| Crystal | Space group | Case | Functional | Result |
|---|---|---|---|---|
| YCd$_2$SbO$_6$ | #146 | shear strain of +1.5% between the [0001] and [11-20] directions | DFT-PBEsol | energy relative to the unstrained cell 0.649 meV/atom; shear stress 1.061 GPa |
| MgHgBeS$_3$ | #44 | -4.5% (001) biaxial strain | DFT (r2SCAN) | energy relative to the unstrained cell 22.27 meV/atom; mean in-plane stress, positive in tension -4.078 GPa |
| LaPd$_4$Zn | #65 | -1.5% (100) biaxial strain | PET-OMat-S (machine-learned potential) | energy relative to the unstrained cell 5.178 meV/atom; mean in-plane stress, positive in tension -3.036 GPa |
| Al$_2$PSb | #26 | +1% (001) biaxial strain | DFT-PBEsol | energy relative to the unstrained cell 2.157 meV/atom; mean in-plane stress, positive in tension 1.431 GPa |
| zinc-blende GaSb | F-43m | +2.25% shear strain between [110] and [001] | MACE-MPA-0 (machine-learned potential) | energy relative to the unstrained cell 1.692 meV/atom; shear stress 0.807 GPa |
| Mg$_3$HgSe$_4$ | #215 | +2.4% (111) biaxial strain | DFT (r2SCAN) | energy relative to the unstrained cell 8.325 meV/atom; mean in-plane stress, positive in tension 2.045 GPa |
| InGa$_5$Sb$_6$ | #146 | +1% (0001) biaxial strain | PET-OMAD-S (machine-learned potential) | energy relative to the unstrained cell 1.912 meV/atom; mean in-plane stress, positive in tension 1.020 GPa |
| GeZr$_2$S$_3$Se$_3$ | #156 | +0.75% (10-10) biaxial strain | r2SCAN+rVV10 | energy relative to the unstrained cell 0.654 meV/atom; mean in-plane stress, positive in tension 0.594 GPa |
| hexagonal Ni$_3$N | - | +2.4% (10-10) biaxial strain | PET-OMAD-S (machine-learned potential) | energy relative to the unstrained cell 9.749 meV/atom; mean in-plane stress, positive in tension 6.761 GPa |
| ZnCdSn3O8 | Cm | +1.5% uniaxial strain along [010], other dimensions held | PBEsol+D3(BJ) | energy relative to the unstrained cell 2.446 meV/atom; uniaxial stress, positive in tension 3.978 GPa |
| InN | - | uniaxially strained by -0.8% along [11-20] | AM05 | energy relative to the unstrained cell 0.465 meV/atom; uniaxial stress, positive in tension -1.184 GPa |
| Sr3CaO4 | Pm-3m | -0.5% uniaxial strain along [001] | PET-OMat-S (machine-learned potential) | energy relative to the unstrained cell 0.220 meV/atom; uniaxial stress, positive in tension -0.803 GPa |
| In$_2$Al$_2$SbAs$_3$ | #115 | uniaxially strained by -0.75% along [001] | DFT (LDA) | energy relative to the unstrained cell 0.248 meV/atom; uniaxial stress, positive in tension -0.400 GPa |
| Zn$_3$Cd$_2$In$_2$S$_8$ | #22 | -2.4% (001) biaxial strain | DFT-PBEsol | energy relative to the unstrained cell 5.743 meV/atom; mean in-plane stress, positive in tension -1.751 GPa |
| MgZnTe$_2$ | #115 | uniaxially strained by -1.2% along [001] | DFT (r2SCAN) | energy relative to the unstrained cell 0.524 meV/atom; uniaxial stress, positive in tension -0.425 GPa |
| Ca2ThS4 | Cmmm | -1.5% uniaxial strain along [001] | DFT (LDA) | energy relative to the unstrained cell 1.746 meV/atom; uniaxial stress, positive in tension -1.401 GPa |
| AlN | #160 | uniaxially strained by +1.6% along [0001] | rSCAN | energy relative to the unstrained cell 3.477 meV/atom; uniaxial stress, positive in tension 6.721 GPa |
| Mg4SnSe2Te3 | R3m | +1% biaxial strain in the (0001) plane | DFT (r2SCAN) | energy relative to the unstrained cell 1.575 meV/atom; mean in-plane stress, positive in tension 0.988 GPa |
| post-perovskite MgGeO3 | Cmcm | +1.5% uniaxial strain along [010] | rigid-ion Morse (force field) | energy relative to the unstrained cell 1.974 meV/atom; uniaxial stress, positive in tension 4.474 GPa |
| Ga$_5$AlP$_4$As$_2$ | #156 | uniaxially strained by -2% along [11-20] | PET-OMat-S (machine-learned potential) | energy relative to the unstrained cell 2.961 meV/atom; uniaxial stress, positive in tension -2.146 GPa |
| GeSiC$_2$ | #115 | +3% biaxial strain in (001), no Poisson relaxation | DFT (r2SCAN) | energy relative to the unstrained cell 29.05 meV/atom; mean in-plane stress, positive in tension 13.29 GPa |
| As₂OSeS | No. 1 | biaxially strained by -0.8% in the (010) plane | r2SCAN+D3(BJ) | energy relative to the unstrained cell 0.320 meV/atom; mean in-plane stress, positive in tension -0.309 GPa |
| zinc-blende MgSe | F-43m | +2.4% biaxial strain in the (001) plane | DFT (r2SCAN) | energy relative to the unstrained cell 4.132 meV/atom; mean in-plane stress, positive in tension 1.029 GPa |
| HgZn$_4$S$_5$ | #82 | -0.8% (001) biaxial strain | r2SCAN+SOC | energy relative to the unstrained cell 0.698 meV/atom; mean in-plane stress, positive in tension -0.682 GPa |